BaMg2Sn2 in P4/nmm, r2SCAN structure by HSE06 + Boltzmann transport with a constant mean free path (remark: the same calculation in r2SCAN missed its lab check; a component's sign depends on the scattering that is assumed; may not be converged; so anisotropic that a polycrystal's value can lie far from the mean) -> normal Hall coefficient at 295 K (low field along a, negative for n-type conduction) 5.71 ×10⁻¹⁰ m³/C, low-field ordinary Hall coeff. (295 K, B ∥ c, n-type negative) 4.12 ×10⁻¹⁰ m³/C, direction-averaged ordinary low-field Hall coefficient RH at 295 K (negative for electrons) 5.18 ×10⁻¹⁰ m³/C
tetragonal SrPd2Bi2 in P4/nmm, #129, r2SCAN structure by HSE06 + Boltzmann transport with a constant relaxation time (remark: the same calculation in r2SCAN missed its lab check on Hall coefficients for a constant mean free path; without dispersion, so weakly bound layers or chains may lie too far apart; a component's sign depends on the scattering that is assumed; so anisotropic that a polycrystal's value can lie far from the mean) -> normal Hall coefficient at 295 K (low field along a, negative for n-type conduction) 3.35 ×10⁻¹⁰ m³/C, low-field ordinary Hall coeff. (295 K, B ∥ c, n-type negative) -0.590 ×10⁻¹⁰ m³/C, direction-averaged ordinary low-field Hall coefficient RH at 295 K (negative for electrons) 2.04 ×10⁻¹⁰ m³/C
orthorhombic Y3Ge4 in Cmcm, #63, r2SCAN structure, axes a < b < c by LAK + Boltzmann transport with a constant mean free path (remark: the same calculation in r2SCAN missed its lab check) -> normal Hall coefficient at 295 K (low field along a, negative for n-type conduction) 2.18 ×10⁻¹⁰ m³/C, ordinary RH (B ∥ b, B → 0, 295 K) 11.4 ×10⁻¹⁰ m³/C, low-field ordinary Hall coeff. (295 K, B ∥ c, n-type negative) 6.78 ×10⁻¹⁰ m³/C, direction-averaged ordinary low-field Hall coefficient RH at 295 K (negative for electrons) 6.80 ×10⁻¹⁰ m³/C
alpha-AuSe, r2SCAN structure, axes b < c < a by r²SCAN+SOC + Boltzmann transport with a constant mean free path (remark: the same calculation in r2SCAN missed its lab check; without dispersion, so weakly bound layers or chains may lie too far apart; a component's sign depends on the scattering that is assumed; so anisotropic that a polycrystal's value can lie far from the mean; numerically unsure, as it hardly conducts in one direction) -> direction-averaged ordinary low-field Hall coefficient RH at 295 K (negative for electrons) -13.1 ×10⁻¹⁰ m³/C
cubic Ir3Sn7 in Im-3m, #229, r2SCAN structure by PBEsol + Boltzmann transport with a constant relaxation time (remark: the same calculation in r2SCAN missed its lab check on Hall coefficients for a constant mean free path) -> low-field Hall coefficient R0 at T = 295 K 81.3 ×10⁻¹⁰ m³/C
alpha-BaAl2Ge2, r2SCAN structure, axes b < a < c by HSE06 + Boltzmann transport with a constant mean free path (remark: the same calculation in r2SCAN missed its lab check; its Fermi surface is small, so slight doping could change this greatly; the mean Hall coefficient's sign depends on the scattering that is assumed; so anisotropic that a polycrystal's value can lie far from the mean) -> normal Hall coefficient at 295 K (low field along a, negative for n-type conduction) 291 ×10⁻¹⁰ m³/C, ordinary RH (B ∥ b, B → 0, 295 K) 67.5 ×10⁻¹⁰ m³/C, low-field ordinary Hall coeff. (295 K, B ∥ c, n-type negative) -187 ×10⁻¹⁰ m³/C, direction-averaged ordinary low-field Hall coefficient RH at 295 K (negative for electrons) 57.0 ×10⁻¹⁰ m³/C
1T-PtTe2, r2SCAN structure by r²SCAN+SOC + Boltzmann transport with a constant mean free path (remark: the same calculation in r2SCAN missed its lab check; without dispersion, so weakly bound layers or chains may lie too far apart) -> normal Hall coefficient at 295 K (low field along a, negative for n-type conduction) -11.4 ×10⁻¹⁰ m³/C, low-field ordinary Hall coeff. (295 K, B ∥ c, n-type negative) -7.13 ×10⁻¹⁰ m³/C, direction-averaged ordinary low-field Hall coefficient RH at 295 K (negative for electrons) -9.98 ×10⁻¹⁰ m³/C
MoSi2-type Au2Al, r2SCAN structure by r²SCAN + Boltzmann transport with a constant mean free path (remark: this method missed its lab check; the lattice has imaginary phonons at 295 K in one or more functionals) -> normal Hall coefficient at 295 K (low field along a, negative for n-type conduction) 1.83 ×10⁻¹⁰ m³/C, low-field ordinary Hall coeff. (295 K, B ∥ c, n-type negative) 1.60 ×10⁻¹⁰ m³/C, direction-averaged ordinary low-field Hall coefficient RH at 295 K (negative for electrons) 1.75 ×10⁻¹⁰ m³/C
cubic ZrTi2H4 in Fd-3m, #227, r2SCAN structure by PBEsol + Boltzmann transport with a constant mean free path (remark: the same calculation in r2SCAN missed its lab check; its Fermi surface is small, so slight doping could change this greatly) -> low-field Hall coefficient R0 at T = 295 K 3.28 ×10⁻¹⁰ m³/C
hexagonal WNiP in P-62m, #189, r2SCAN structure by r²SCAN+SOC + Boltzmann transport with a constant mean free path (remark: the same calculation in r2SCAN missed its lab check) -> normal Hall coefficient at 295 K (low field along a, negative for n-type conduction) -4.66 ×10⁻¹⁰ m³/C, low-field ordinary Hall coeff. (295 K, B ∥ c, n-type negative) -5.21 ×10⁻¹⁰ m³/C, direction-averaged ordinary low-field Hall coefficient RH at 295 K (negative for electrons) -4.84 ×10⁻¹⁰ m³/C
monoclinic TaPt3 in P2_1/m, #11, r2SCAN structure, axes a < b < c by r²SCAN + Boltzmann transport with a constant relaxation time (remark: this method missed its lab check on Hall coefficients for a constant mean free path; a component's sign depends on the scattering that is assumed; so anisotropic that a polycrystal's value can lie far from the mean) -> direction-averaged ordinary low-field Hall coefficient RH at 295 K (negative for electrons) -0.311 ×10⁻¹⁰ m³/C
rhombohedral CsGa7 in R-3m, #166, r2SCAN structure by PBEsol + Boltzmann transport with a constant mean free path (remark: the same calculation in r2SCAN missed its lab check; a component's sign depends on the scattering that is assumed; so anisotropic that a polycrystal's value can lie far from the mean) -> normal Hall coefficient at 295 K (low field along a, negative for n-type conduction) -58.0 ×10⁻¹⁰ m³/C, low-field ordinary Hall coeff. (295 K, B ∥ c, n-type negative) -11.7 ×10⁻¹⁰ m³/C, direction-averaged ordinary low-field Hall coefficient RH at 295 K (negative for electrons) -42.6 ×10⁻¹⁰ m³/C
BaCd in Pm-3m, r2SCAN structure by HSE06 + Boltzmann transport with a constant relaxation time (remark: the same calculation in r2SCAN missed its lab check on Hall coefficients for a constant mean free path) -> low-field Hall coefficient R0 at T = 295 K 0.372 ×10⁻¹⁰ m³/C
tetragonal CaAu4Cd2 in I4/mmm, #139, r2SCAN structure by HSE06 + Boltzmann transport with a constant relaxation time (remark: the same calculation in r2SCAN missed its lab check on Hall coefficients for a constant mean free path; a component's sign depends on the scattering that is assumed) -> normal Hall coefficient at 295 K (low field along a, negative for n-type conduction) 1.91 ×10⁻¹⁰ m³/C, low-field ordinary Hall coeff. (295 K, B ∥ c, n-type negative) 3.30 ×10⁻¹⁰ m³/C, direction-averaged ordinary low-field Hall coefficient RH at 295 K (negative for electrons) 2.38 ×10⁻¹⁰ m³/C
CaMo6S8 in R-3, r2SCAN structure by r²SCAN + Boltzmann transport with a constant mean free path (remark: this method missed its lab check) -> normal Hall coefficient at 295 K (low field along a, negative for n-type conduction) 6.74 ×10⁻¹⁰ m³/C, low-field ordinary Hall coeff. (295 K, B ∥ c, n-type negative) 4.82 ×10⁻¹⁰ m³/C, direction-averaged ordinary low-field Hall coefficient RH at 295 K (negative for electrons) 6.10 ×10⁻¹⁰ m³/C
Y2AlGe3 in Pnma, r2SCAN structure, axes b < a < c by HSE06 + Boltzmann transport with a constant relaxation time (remark: the same calculation in r2SCAN missed its lab check on Hall coefficients for a constant mean free path; a component's sign depends on the scattering that is assumed; so anisotropic that a polycrystal's value can lie far from the mean) -> normal Hall coefficient at 295 K (low field along a, negative for n-type conduction) -4.11 ×10⁻¹⁰ m³/C, ordinary RH (B ∥ b, B → 0, 295 K) 0.109 ×10⁻¹⁰ m³/C, low-field ordinary Hall coeff. (295 K, B ∥ c, n-type negative) 6.48 ×10⁻¹⁰ m³/C, direction-averaged ordinary low-field Hall coefficient RH at 295 K (negative for electrons) 0.827 ×10⁻¹⁰ m³/C
monoclinic AgCuO2 in C2/m, #12, r2SCAN structure, axes b < c < a by PBEsol + Boltzmann transport with a constant relaxation time (remark: the same calculation in r2SCAN missed its lab check on Hall coefficients for a constant mean free path; it has a gap, or nearly one, in some functional, so may be no metal; the lattice has imaginary phonons at 295 K in one or more functionals; so anisotropic that a polycrystal's value can lie far from the mean) -> direction-averaged ordinary low-field Hall coefficient RH at 295 K (negative for electrons) -2.88 ×10⁻¹⁰ m³/C
monoclinic Ni5Sb2 in C2/m, #12, r2SCAN structure, axes b < c < a by LAK + Boltzmann transport with a constant relaxation time (remark: the same calculation in r2SCAN missed its lab check on Hall coefficients for a constant mean free path; the mean Hall coefficient's sign depends on the scattering that is assumed) -> direction-averaged ordinary low-field Hall coefficient RH at 295 K (negative for electrons) 0.424 ×10⁻¹⁰ m³/C
tetragonal CaZn2Ge2 in I4/mmm, #139, r2SCAN structure by r²SCAN + Boltzmann transport with a constant mean free path (remark: this method missed its lab check; a component's sign depends on the scattering that is assumed; the bands' parts of the mean Hall coefficient nearly cancel, so unequal scattering could change even its sign) -> normal Hall coefficient at 295 K (low field along a, negative for n-type conduction) 2.25 ×10⁻¹⁰ m³/C, low-field ordinary Hall coeff. (295 K, B ∥ c, n-type negative) -1.23 ×10⁻¹⁰ m³/C, direction-averaged ordinary low-field Hall coefficient RH at 295 K (negative for electrons) 1.09 ×10⁻¹⁰ m³/C
orthorhombic Sr3Rh8B6 in Fmmm, #69, r2SCAN structure, axes a < b < c by PBEsol + Boltzmann transport with a constant mean free path (remark: the same calculation in r2SCAN missed its lab check) -> normal Hall coefficient at 295 K (low field along a, negative for n-type conduction) 5.33 ×10⁻¹⁰ m³/C, ordinary RH (B ∥ b, B → 0, 295 K) 2.08 ×10⁻¹⁰ m³/C, low-field ordinary Hall coeff. (295 K, B ∥ c, n-type negative) 4.43 ×10⁻¹⁰ m³/C, direction-averaged ordinary low-field Hall coefficient RH at 295 K (negative for electrons) 3.95 ×10⁻¹⁰ m³/C
tetragonal Zr4NiP in P4/mcc, #124, r2SCAN structure by r²SCAN + Boltzmann transport with a constant mean free path (remark: this method missed its lab check; the bands' parts of the mean Hall coefficient nearly cancel, so unequal scattering could change even its sign) -> normal Hall coefficient at 295 K (low field along a, negative for n-type conduction) 3.93 ×10⁻¹⁰ m³/C, low-field ordinary Hall coeff. (295 K, B ∥ c, n-type negative) -4.67 ×10⁻¹⁰ m³/C, direction-averaged ordinary low-field Hall coefficient RH at 295 K (negative for electrons) 1.06 ×10⁻¹⁰ m³/C
tetragonal RhHg2 in P4/mmm, #123, r2SCAN structure by r²SCAN + Boltzmann transport with a constant mean free path (remark: this method missed its lab check; a component's sign depends on the scattering that is assumed) -> normal Hall coefficient at 295 K (low field along a, negative for n-type conduction) -2.77 ×10⁻¹⁰ m³/C, low-field ordinary Hall coeff. (295 K, B ∥ c, n-type negative) 0.559 ×10⁻¹⁰ m³/C, direction-averaged ordinary low-field Hall coefficient RH at 295 K (negative for electrons) -1.66 ×10⁻¹⁰ m³/C
CrB-type ScSi, r2SCAN structure, axes c < a < b by LAK + Boltzmann transport with a constant relaxation time (remark: the same calculation in r2SCAN missed its lab check on Hall coefficients for a constant mean free path; so anisotropic that a polycrystal's value can lie far from the mean) -> normal Hall coefficient at 295 K (low field along a, negative for n-type conduction) 0.478 ×10⁻¹⁰ m³/C, ordinary RH (B ∥ b, B → 0, 295 K) 3.48 ×10⁻¹⁰ m³/C, low-field ordinary Hall coeff. (295 K, B ∥ c, n-type negative) 7.57 ×10⁻¹⁰ m³/C, direction-averaged ordinary low-field Hall coefficient RH at 295 K (negative for electrons) 3.84 ×10⁻¹⁰ m³/C
trigonal Y2CH2 in P-3m1, #164, r2SCAN structure by LAK + Boltzmann transport with a constant mean free path (remark: the same calculation in r2SCAN missed its lab check; its Fermi surface is small, so slight doping could change this greatly; the mean Hall coefficient's sign depends on the scattering that is assumed) -> normal Hall coefficient at 295 K (low field along a, negative for n-type conduction) -110 ×10⁻¹⁰ m³/C, low-field ordinary Hall coeff. (295 K, B ∥ c, n-type negative) -82.4 ×10⁻¹⁰ m³/C, direction-averaged ordinary low-field Hall coefficient RH at 295 K (negative for electrons) -101 ×10⁻¹⁰ m³/C
hexagonal Zr5NiSb3 in P6_3/mcm, #193, r2SCAN structure by r²SCAN+SOC + Boltzmann transport with a constant mean free path (remark: the same calculation in r2SCAN missed its lab check; the mean Hall coefficient's sign depends on the scattering that is assumed; so anisotropic that a polycrystal's value can lie far from the mean) -> normal Hall coefficient at 295 K (low field along a, negative for n-type conduction) 1.75 ×10⁻¹⁰ m³/C, low-field ordinary Hall coeff. (295 K, B ∥ c, n-type negative) 7.32 ×10⁻¹⁰ m³/C, direction-averaged ordinary low-field Hall coefficient RH at 295 K (negative for electrons) 3.61 ×10⁻¹⁰ m³/C
tetragonal NiRhAs in P4/nmm, #129, r2SCAN structure by HSE06 + Boltzmann transport with a constant relaxation time (remark: the same calculation in r2SCAN missed its lab check on Hall coefficients for a constant mean free path) -> normal Hall coefficient at 295 K (low field along a, negative for n-type conduction) -2.03 ×10⁻¹⁰ m³/C, low-field ordinary Hall coeff. (295 K, B ∥ c, n-type negative) 3.54 ×10⁻¹⁰ m³/C, direction-averaged ordinary low-field Hall coefficient RH at 295 K (negative for electrons) -0.174 ×10⁻¹⁰ m³/C
hexagonal CaRh6As4 in P-6m2, #187, r2SCAN structure by LAK + Boltzmann transport with a constant relaxation time (remark: the same calculation in r2SCAN missed its lab check on Hall coefficients for a constant mean free path) -> normal Hall coefficient at 295 K (low field along a, negative for n-type conduction) -2.10 ×10⁻¹⁰ m³/C, low-field ordinary Hall coeff. (295 K, B ∥ c, n-type negative) 1.08 ×10⁻¹⁰ m³/C, direction-averaged ordinary low-field Hall coefficient RH at 295 K (negative for electrons) -1.04 ×10⁻¹⁰ m³/C
cubic Ti4P3 in I-43d, #220, r2SCAN structure by r²SCAN + Boltzmann transport with a constant mean free path (remark: this method missed its lab check) -> low-field Hall coefficient R0 at T = 295 K -3.48 ×10⁻¹⁰ m³/C
BaSn in Cmcm, axes c < a < b by RPBE + Boltzmann transport with electron-phonon scattering (remark: the same calculation in r2SCAN missed its lab check on Hall coefficients for a constant mean free path; so anisotropic that a polycrystal's value can lie far from the mean; the functionals disagree on the Hall coefficient's sign) -> normal Hall coefficient at 295 K (low field along a, negative for n-type conduction) -19.9 ×10⁻¹⁰ m³/C, ordinary RH (B ∥ b, B → 0, 295 K) 14.4 ×10⁻¹⁰ m³/C, low-field ordinary Hall coeff. (295 K, B ∥ c, n-type negative) -36.9 ×10⁻¹⁰ m³/C, direction-averaged ordinary low-field Hall coefficient RH at 295 K (negative for electrons) -14.1 ×10⁻¹⁰ m³/C, phonon-limited Hall mobility at 295 K from direction-averaged transport coefficients 23 cm²/(V s)
hexagonal La2B3Br in P-6m2, #187, r2SCAN structure by HSE06 + Boltzmann transport with a constant mean free path (remark: the same calculation in r2SCAN missed its lab check; the mean Hall coefficient's sign depends on the scattering that is assumed) -> normal Hall coefficient at 295 K (low field along a, negative for n-type conduction) -8.00 ×10⁻¹⁰ m³/C, low-field ordinary Hall coeff. (295 K, B ∥ c, n-type negative) 6.77 ×10⁻¹⁰ m³/C, direction-averaged ordinary low-field Hall coefficient RH at 295 K (negative for electrons) -3.08 ×10⁻¹⁰ m³/C
cubic BaPtP in P2_13, #198, r2SCAN structure by LAK + Boltzmann transport with a constant relaxation time (remark: the same calculation in r2SCAN missed its lab check on Hall coefficients for a constant mean free path; the mean Hall coefficient's sign depends on the scattering that is assumed) -> low-field Hall coefficient R0 at T = 295 K -7.38 ×10⁻¹⁰ m³/C
cubic La4MgIr in F-43m, #216, r2SCAN structure by r²SCAN+SOC + Boltzmann transport with a constant relaxation time (remark: the same calculation in r2SCAN missed its lab check on Hall coefficients for a constant mean free path) -> low-field Hall coefficient R0 at T = 295 K -19.2 ×10⁻¹⁰ m³/C